hexagonal SiC [P6₃/mmc, No. 194] by r2SCAN+rVV10 -> E_f 0.20 eV atom⁻¹ [measured: SiC (β, cubic, F-43m): formation enthalpy -65.3 kJ/mol, or -0.338 eV/atom (298 K)]
monoclinic AsPTe₃ [C2/m, No. 12] by rVV10 -> E_f 0.10 eV atom⁻¹
PtPd2Se6 [C2/m] by DFT-HSE06 (remark: doubtful: it includes the strain energy of another functional's geometry) -> E_f -0.36 eV atom⁻¹
TiWAlC [P-3m1] by rSCAN (remark: doubtful: it includes the strain energy of another functional's geometry) -> E_f -0.45 eV atom⁻¹
triclinic C₁₀H₁₀Cl₂HgN₆O₂ [P1̄, No. 2] by r2SCAN+D3(BJ)-ATM -> E_f -0.27 eV atom⁻¹
cubic V₂CrMn [Fm3̄m, No. 225] by RPA@PBEsol (remark: doubtful: it includes the strain energy of another functional's geometry) -> E_f -0.20 eV atom⁻¹
Ti2VSi2 [P4/mbm] by DFT-PBEsol -> E_f -0.77 eV atom⁻¹
orthorhombic Ag₂SnSSe₂ [Cmc2₁, No. 36] by DFT-r2SCAN -> E_f -0.29 eV atom⁻¹
tetragonal HfPtMn [I4mm, No. 107] by DFT-r2SCAN -> E_f -0.70 eV atom⁻¹
tetragonal Ba₂Ag₃Se₂Te₂ [I4/mmm, No. 139] by MS-B86bl (remark: doubtful: it includes the strain energy of another functional's geometry) -> E_f -0.76 eV atom⁻¹
trigonal MgAl₂GeO₆ [P3̄m1, No. 164] by SevenNet-l3i5 (machine-learned potential) (remark: doubtful: it includes the strain energy of another functional's geometry) -> E_f -2.41 eV atom⁻¹
tetragonal Fe₂InSi [P4/mmm, No. 123], spins ferromagnetic by DFT-PBEsol -> E_f -0.15 eV atom⁻¹
cubic In₆Ga₂N [Fm3̄m, No. 225] by MACE-MPA-0 (machine-learned potential) -> E_f 0.20 eV atom⁻¹
orthorhombic In₄P₂BiSb [Pmm2, No. 25] by DFT-PBEsol -> E_f -0.04 eV atom⁻¹
tetragonal Sc₂PdCu [P4/mmm, No. 123] by DFT-PBEsol -> E_f -0.58 eV atom⁻¹
CaCo5 [P6/mmm] by SCAN (remark: doubtful: it includes the strain energy of another functional's geometry) -> E_f 0.04 eV atom⁻¹
Ge6SSe3Te2 [P3m1] by DFT-r2SCAN -> E_f -0.11 eV atom⁻¹
orthorhombic AgZn₅ [Cmmm, No. 65] by MACE-MPA-0 (machine-learned potential) -> E_f -0.01 eV atom⁻¹
GaBPAs [Pmm2] by PET-OMat-S (machine-learned potential) -> E_f -0.08 eV atom⁻¹
tetragonal Cd₂Be₃Se₅ [I4̄m2, No. 119] by MS0 (remark: doubtful: it includes the strain energy of another functional's geometry) -> E_f -0.73 eV atom⁻¹
triclinic In₂Ga₂Sn₃ [P1̄, No. 2] by DFT-HSE06 -> E_f 0.10 eV atom⁻¹
cubic Al₃S₄ [P4̄3m, No. 215] by DFT (LDA) -> E_f -0.99 eV atom⁻¹
trigonal InCuGaF₆ [P312, No. 149] by DFT-r2SCAN -> E_f -2.26 eV atom⁻¹
orthorhombic Pb₂SnS₃ [Immm, No. 71], started as Imm2 by DFT (LDA) -> E_f -0.57 eV atom⁻¹
tetragonal IrMn [P4/mmm, No. 123] by DFT-PBEsol -> E_f -0.22 eV atom⁻¹
MgHg3Se2Te2 [Cmmm] by DFT (LDA) -> E_f -0.28 eV atom⁻¹
CdAl4Sb4Te [R3m] by DFT-r2SCAN (remark: doubtful: it includes the strain energy of another functional's geometry) -> E_f -0.31 eV atom⁻¹
monoclinic MgCdSn₄O₆ [Pm, No. 6] by GAM (remark: doubtful: it includes the strain energy of another functional's geometry) -> E_f -1.20 eV atom⁻¹
cubic Cr₄AgZnTe₈ [F4̄3m, No. 216] by DFT-PBEsol -> E_f -0.17 eV atom⁻¹
tetragonal Zr₃NbFe₂ [P4/mmm, No. 123] by DFT-PBEsol -> E_f -0.10 eV atom⁻¹
cubic ScAgNiGa [F4̄3m, No. 216] by PET-OMat-S (machine-learned potential) -> E_f -0.36 eV atom⁻¹
trigonal PdNi₂ [P3̄m1, No. 164] by RPA@PBEsol (remark: doubtful: it includes the strain energy of another functional's geometry) -> E_f 0.02 eV atom⁻¹